{"formula": "HfWTc₂", "sg": "Fm3̄m, cubic", "xc": "r2SCAN+DMFT at 600 K with a fixed double counting, paramagnetic", "paramagnet's gap by DMFT [eV]": 0.0, "mass enhancement by DMFT": 1.05, "instantaneous local moment by DMFT [μB]": 1.613, "lasting local moment by DMFT [μB]": 0.00}